Task: estimate the r2SCAN result for Cu2ZnHfS4 (space group I-42m).
Answer: max. thickness-shear k² 0.4 %, maximum clamped-film piezoelectric constant e31,f 0.12 C/m2 and highest figure of merit for piezoelectric energy harvesting 0.18 GPa

Task: estimate the r²SCAN+rVV10 and r²SCAN result for InBi3Se6 (space group R3m, rhombohedral).
Answer: max. thickness-shear k² 19.7 %, maximum clamped-film piezoelectric constant e31,f 2.24 C/m2 and highest figure of merit for piezoelectric energy harvesting 8.1 GPa

Task: estimate the r2SCAN result for Na6Pb3P4S16 (space group R3m).
Answer: max. thickness-shear k² 2.5 %, maximum clamped-film piezoelectric constant e31,f 0.32 C/m2 and highest figure of merit for piezoelectric energy harvesting 0.82 GPa

Task: estimate the r2SCAN result for SnHf3O8 (space group P2, monoclinic).
Answer: max. thickness-shear k² 0.9 %, maximum clamped-film piezoelectric constant e31,f 0.50 C/m2 and highest figure of merit for piezoelectric energy harvesting 1.4 GPa

Task: estimate the r²SCAN+rVV10 and r²SCAN result for NbAg3Te2Se2 (space group Cmm2, orthorhombic).
Answer: max. thickness-shear k² 2.0 %, maximum clamped-film piezoelectric constant e31,f 0.14 C/m2 and highest figure of merit for piezoelectric energy harvesting 0.33 GPa

Q: What does r²SCAN+rVV10 and r²SCAN give for BeZnTe2 (space group Pna21, orthorhombic)?
A: The max. thickness-shear k² is 0.2 %, the maximum clamped-film piezoelectric constant e31,f is 0.08 C/m2 and the highest figure of merit for piezoelectric energy harvesting is 0.08 GPa.

Task: estimate the r2SCAN result for InLiP2O7 (space group P21, monoclinic).
Answer: max. thickness-shear k² 0.7 %, maximum clamped-film piezoelectric constant e31,f 0.18 C/m2 and highest figure of merit for piezoelectric energy harvesting 0.61 GPa

Task: estimate the r²SCAN+U and HSE06 result for AlFeCuO4 (space group P21, monoclinic).
Answer: max. thickness-shear k² 0.2 %, maximum clamped-film piezoelectric constant e31,f 0.20 C/m2 and highest figure of merit for piezoelectric energy harvesting 0.4 GPa

Q: What does r²SCAN+U and HSE06 give for GeVMoO6 (space group Pc)?
A: The max. thickness-shear k² is 2.7 %, the maximum clamped-film piezoelectric constant e31,f is 0.64 C/m2 and the highest figure of merit for piezoelectric energy harvesting is 1.7 GPa.

Task: estimate the r2SCAN result for Ga3AgAs2Se2 (space group P-4m2, tetragonal).
Answer: max. thickness-shear k² 0.0 %, maximum clamped-film piezoelectric constant e31,f 0.03 C/m2 and highest figure of merit for piezoelectric energy harvesting 0 GPa

Q: What does r2SCAN give for Mg2MoO4(SeO3) (space group P21)?
A: The max. thickness-shear k² is 4.2 %, the maximum clamped-film piezoelectric constant e31,f is 0.36 C/m2 and the highest figure of merit for piezoelectric energy harvesting is 2.1 GPa.

Task: estimate the r2SCAN result for IrVGe (space group F-43m, cubic).
Answer: max. thickness-shear k² 2.1 %, maximum clamped-film piezoelectric constant e31,f 0.91 C/m2 and highest figure of merit for piezoelectric energy harvesting 2.4 GPa

Task: estimate the r2SCAN result for Dy3CuSiSe7 (space group P63).
Answer: max. thickness-shear k² 22.4 %, maximum clamped-film piezoelectric constant e31,f 1.52 C/m2 and highest figure of merit for piezoelectric energy harvesting 12.2 GPa

Q: What does r2SCAN give for ZrSrGe2O7 (space group C2, monoclinic)?
A: The max. thickness-shear k² is 8.5 %, the maximum clamped-film piezoelectric constant e31,f is 1.07 C/m2 and the highest figure of merit for piezoelectric energy harvesting is 7.8 GPa.

Q: What does r2SCAN give for SnZnMgF6 (space group P312, trigonal)?
A: The max. thickness-shear k² is 4.1 %, the maximum clamped-film piezoelectric constant e31,f is 0.69 C/m2 and the highest figure of merit for piezoelectric energy harvesting is 2.5 GPa.

Q: What does r2SCAN give for kesterite SnZnAg2S4?
A: The max. thickness-shear k² is 6.4 %, the maximum clamped-film piezoelectric constant e31,f is 0.39 C/m2 and the highest figure of merit for piezoelectric energy harvesting is 1.8 GPa.

Task: estimate the r²SCAN+rVV10 and r²SCAN result for Cd2HgS3 (space group Cc, monoclinic).
Answer: max. thickness-shear k² 7.8 %, maximum clamped-film piezoelectric constant e31,f 0.55 C/m2 and highest figure of merit for piezoelectric energy harvesting 2.6 GPa

Q: What does r2SCAN give for BaGeTeO6 (space group P-6c2, hexagonal)?
A: The max. thickness-shear k² is 0.2 %, the maximum clamped-film piezoelectric constant e31,f is 0.13 C/m2 and the highest figure of merit for piezoelectric energy harvesting is 0.2 GPa.

Q: What does r2SCAN give for CaHPO4 (space group P1, triclinic)?
A: The max. thickness-shear k² is 1.1 %, the maximum clamped-film piezoelectric constant e31,f is 0.14 C/m2 and the highest figure of merit for piezoelectric energy harvesting is 0.26 GPa.

Task: estimate the r2SCAN result for BaZn(BO3)F (space group P-6).
Answer: max. thickness-shear k² 2.0 %, maximum clamped-film piezoelectric constant e31,f 0.37 C/m2 and highest figure of merit for piezoelectric energy harvesting 1.8 GPa

Task: estimate the r²SCAN+U and HSE06 result for CoBa2Ge2O7 (space group P-421m, tetragonal).
Answer: max. thickness-shear k² 0.8 %, maximum clamped-film piezoelectric constant e31,f 0.17 C/m2 and highest figure of merit for piezoelectric energy harvesting 0.4 GPa

Q: What does r2SCAN give for Cd2OS (space group Cm, monoclinic)?
A: The max. thickness-shear k² is 15.2 %, the maximum clamped-film piezoelectric constant e31,f is 0.84 C/m2 and the highest figure of merit for piezoelectric energy harvesting is 6.6 GPa.

Q: What does r2SCAN give for α-eucryptite (AlLiSiO4)?
A: The max. thickness-shear k² is 0.2 %, the maximum clamped-film piezoelectric constant e31,f is 0.09 C/m2 and the highest figure of merit for piezoelectric energy harvesting is 0.16 GPa.

Task: estimate the r²SCAN+rVV10 and r²SCAN result for Sn4Se3S (space group Pm).
Answer: max. thickness-shear k² 1.3 %, maximum clamped-film piezoelectric constant e31,f 0.24 C/m2 and highest figure of merit for piezoelectric energy harvesting 0.24 GPa

Task: estimate the r2SCAN result for BaSr11Al4O16F4 (space group P422).
Answer: max. thickness-shear k² 0.0 %, maximum clamped-film piezoelectric constant e31,f 0.04 C/m2 and highest figure of merit for piezoelectric energy harvesting 0.01 GPa

Q: What does r2SCAN give for YAgCr2O8 (space group I-4)?
A: The max. thickness-shear k² is 0.1 %, the maximum clamped-film piezoelectric constant e31,f is 0.16 C/m2 and the highest figure of merit for piezoelectric energy harvesting is 0.25 GPa.

Task: estimate the r²SCAN+rVV10 and r²SCAN result for In5CuTe8 (space group P-42m, tetragonal).
Answer: max. thickness-shear k² 1.0 %, maximum clamped-film piezoelectric constant e31,f 0.16 C/m2 and highest figure of merit for piezoelectric energy harvesting 0.22 GPa

Q: What does r²SCAN+rVV10 and r²SCAN give for SnIn2MgAs4 (space group I-42m, tetragonal)?
A: The max. thickness-shear k² is 0.0 %, the maximum clamped-film piezoelectric constant e31,f is 0.01 C/m2 and the highest figure of merit for piezoelectric energy harvesting is 0 GPa.

Q: What does r²SCAN+rVV10 and r²SCAN give for AlGa3Se4 (space group P63mc, hexagonal)?
A: The max. thickness-shear k² is 0.2 %, the maximum clamped-film piezoelectric constant e31,f is 0.05 C/m2 and the highest figure of merit for piezoelectric energy harvesting is 0.05 GPa.

Q: What does r²SCAN+U and HSE06 give for CoLa3O6 (space group Cmc21, orthorhombic)?
A: The max. thickness-shear k² is 0.2 %, the maximum clamped-film piezoelectric constant e31,f is 0.37 C/m2 and the highest figure of merit for piezoelectric energy harvesting is 0.83 GPa.

Q: What does r2SCAN give for Ca8PtN4 (space group F-43m)?
A: The max. thickness-shear k² is 3.7 %, the maximum clamped-film piezoelectric constant e31,f is 0.41 C/m2 and the highest figure of merit for piezoelectric energy harvesting is 0.96 GPa.

Task: estimate the r2SCAN result for CaLa2HfO6 (space group R3).
Answer: max. thickness-shear k² 6.0 %, maximum clamped-film piezoelectric constant e31,f 0.46 C/m2 and highest figure of merit for piezoelectric energy harvesting 1.0 GPa